{"formula": "breakdown of CHCHC(O)CHCCHC already adsorbed on nickel (111) into CCHCCHCO* and C2H2*", "xc": "harmonic transition-state theory on r2SCAN+rVV10//rev-vdW-DF2", "remark": "the same calculation in rev-vdW-DF2 missed its lab check on barriers", "log10 of the forward rate constant in s⁻¹ (200 °C)": 6.5, "log10 of the forward rate constant in s⁻¹ (300 °C)": 7.7, "log10 of the forward rate constant in s⁻¹ (400 °C)": 8.5, "log10 of the backward rate constant in s⁻¹ (300 °C, per site at unit coverages)": 3.9}
{"formula": "Mn-decorated (10-12)[1-210] symmetric tilt grain boundary in hcp Ru", "case": "substitutional at Ru site, 5.84 solute atoms/nm²", "xc": "r2SCAN + Landauer transport", "remark": "this method missed its lab check on pure metals' clean boundaries; the functionals differ widely on the added resistance; what a magnetic solute adds depends strongly on the functional; the functionals differ on the solute's moment; may not be converged", "specific resistance added to the clean boundary's [fΩ m²]": 0.015, "specific resistance [fΩ m²]": 0.559, "mean electron reflection probability [%]": 49.4, "Landauer conductance per area [×10¹⁵ S/m²]": 0.8824}
{"formula": "the gas-phase dissociation Sn(CH2SiMe3)Cl3 → SnCl3 + CH2SiMe3", "xc": "B2GP-PLYP-D3(BJ)//ωB97X-D3(BJ)", "remark": "not checked against measurements", "bond dissociation energy at 0 K [eV]": 3.04}
{"formula": "amorphous Si3N4 with surface densities of 4.3 NH2 and 4.3 NH per nm²", "case": "reaction [C4H10O3Si]H* + Hf(NMe2)4 → [C4H10O3Si]Hf(NMe2)3* + HNMe2 (Hf(NMe2)4 = tetrakis(dimethylamido)hafnium) at a full inhibitor layer of butyltrihydroxysilane (bound by Si(nBu)(OH)3 + NH2* → SiC4H11O3* + NH3; 3.4 per nm²), less one molecule per cell,, 1.16 nm² slab cell, gas phase at 10 Pa", "xc": "transition-state theory on ωB97M-V//r2SCAN+rVV10", "remark": "not checked against measurements; an unconfirmed saddle; its edge-sharing tetrahedra may be unusually reactive; one patch of a glass that a learned potential made; the reference layer relaxed to a lower form; the separated products may be too high; the slab has a lower form; with estimated vibrations", "log10 of the net rate per site in s⁻¹, ignoring competing reactions (150 °C)": 4.1, "log10 of the net rate per site in s⁻¹, ignoring competing reactions (250 °C)": 4.1, "log10 of the net rate per site in s⁻¹, ignoring competing reactions (350 °C)": 3.6}
{"formula": "InF3(01-12) surface", "case": "reaction In* + 3 F* + H(Me2amd)(g) → In vacancy + InF2(Me2amd)(g) + HF(g) (Me2amd = N,N'-dimethylacetamidinate) at a top In atom (originally bonded to 6 F), lateral cell area of 1.17 nm²", "xc": "HSE06-D3(BJ)//r2SCAN+rVV10", "remark": "r2SCAN+rVV10 missed its lab check on which materials etch", "overall reaction energy per atom removed [eV]": 4.05}
{"formula": "copper dialuminide (CuAl2)", "sg": "I4/mcm", "case": "Cu–vacancy pair on the Al sublattice", "xc": "GGA-PBEsol", "remark": "the same calculation in r2SCAN missed its lab check on diffusion in compounds; a lower path may exist", "migration barrier (in the basal plane) [eV]": 0.65, "activation energy of diffusion, formation plus migration (in the basal plane, stoichiometric crystal at 300 °C) [eV]": 2.65, "migration barrier (along c) [eV]": 0.57, "activation energy of diffusion, formation plus migration (along c, stoichiometric crystal at 300 °C) [eV]": 2.57}
{"formula": "amorphous SiO2 with 4.1 OH per nm²", "case": "bis(tert-butylimido)bis(dimethylamido)molybdenum adsorbed on a full inhibitor layer of trimethoxy(propyl)silane (bound by Si(nPr)(OMe)3 + H* → SiC5H13O2* + CH4O; 2.8 per nm²), 1.45 nm² cell", "xc": "ωB97M-V//r2SCAN+rVV10", "remark": "not checked against measurements; one patch of a glass that a learned potential made; the slab has a lower form", "molecular adsorption energy (negative if bound) [eV]": -0.96}
{"formula": "amorphous GaZnO_x (Ga/Zn = 5/1)", "case": "O atom (bonded to 2 Ga and 1 Zn; 3.54 Å from the defect) at interstitial H (charge -1; as H on metal; nearest metals Ga at 1.7 Å, Ga at 2.0 Å, Ga at 2.5 Å, Zn at 2.9 Å and Ga at 3.1 Å)", "xc": "r²SCAN", "remark": "not checked against measurements; a learned potential made the glass; usually not the lowest form at this charge; without the cell's charged background, about 0.2 eV higher per unit of positive charge; with the core hole its sign may differ", "initial-state O 1s binding-energy shift (relative to its element's mean in the defect-free film) [eV]": -0.15, "initial-state O 1s binding-energy shift (relative to the same atom without the defect) [eV]": 0.05}
{"formula": "gaseous HfCl3(dmp)", "case": "name: trichloro(3-dimethylaminopropyl)hafnium", "xc": "binary-encounter-Bethe (BEB) theory on Hartree-Fock orbitals with an ωB97M-V threshold", "remark": "not checked against measurements; Hartree-Fock's electronic state may differ from DFT's", "total electron-impact ionization cross section at 70 eV [Å²]": 27.2, "total electron-impact ionization cross section at 100 eV [Å²]": 26.5, "total electron-impact ionization cross section at 200 eV [Å²]": 21.0, "total electron-impact ionization cross section at 500 eV [Å²]": 12.3, "total electron-impact ionization cross section at 1000 eV [Å²]": 7.42}
{"formula": "germanium-doped Hf0.5Zr0.5O2, antipolar orthorhombic phase (Pbca), dopant concentration 6.25% of cation sites", "case": "-1% biaxial strain relative to the polar phase's (001) plane, lowest-energy orientation for this phase, one Hf15Zr15Ge2O64 SQS cell", "xc": "GGA-PBEsol", "remark": "not checked against measurements", "energy relative to the polar Pca21 film [meV per formula unit]": 1.5}
{"formula": "gaseous styrene", "xc": "binary-encounter-Bethe (BEB) theory on Hartree-Fock orbitals with an ωB97M-V threshold", "remark": "not checked against measurements", "electron energy at the peak of the ionization cross section [eV]": 74}
{"formula": "gaseous TeHPh", "case": "name: hydrido(phenyl)tellurium", "xc": "ωB97M-V//ωB97X-D3(BJ)", "change in the cation's energy on relaxing from the neutral's geometry [eV]": -0.41}
{"formula": "amorphous In-Ga-Zn oxide (In:Ga:Zn = 3:2:1)", "case": "O atom (bonded to 1 In, 1 Ga and 1 Zn; 3.61 Å from the defect) at interstitial H (charge +1; as a hydroxyl; nearest metals Zn at 2.4 Å, Ga at 2.5 Å, In at 2.6 Å, In at 2.9 Å and Ga at 3.0 Å)", "xc": "r²SCAN", "remark": "such values missed their lab check; a learned potential made the glass", "quadrupole coupling C_Q of ¹⁷O [MHz]": 4.44, "field-gradient asymmetry η": 0.67}
{"formula": "m-hafnium(IV) oxide", "case": "indium-for-hafnium substitution (InHf), total magnetic moment 1 μB for q = 0 and 0 μB for q = -1", "xc": "HISS", "remark": "the same atoms are lower as another defect; such values missed their lab check", "vertical emission energy if radiative (electron capture at charge 0) [eV]": 3.94}
{"formula": "magnesium monoxide (MgO)", "sg": "Fm-3m", "case": "zinc-for-magnesium substitution (ZnMg), charge 0, atom: O with 5 Mg at 2.08 to 2.10 Å and 1 Zn at 2.13 Å, 2.1 Å from the defect", "xc": "r²SCAN", "Bader charge of O (ground state) [e]": -1.61, "change in the Bader charge of O (from the perfect crystal) [e]": 0.06}
{"formula": "an isolated pair of neutral Li and Mn atoms", "case": "lowest electronic state found, head-on collision, by centre-of-mass energy", "xc": "scalar-relativistic ωB97M-V", "remark": "not checked against measurements", "distance of closest approach (at 1 eV) [Å]": 1.911, "distance of closest approach (at 3 eV) [Å]": 1.536, "distance of closest approach (at 10 eV) [Å]": 1.123, "distance of closest approach (at 30 eV) [Å]": 0.859, "distance of closest approach (at 100 eV) [Å]": 0.616, "distance of closest approach (at 300 eV) [Å]": 0.4175}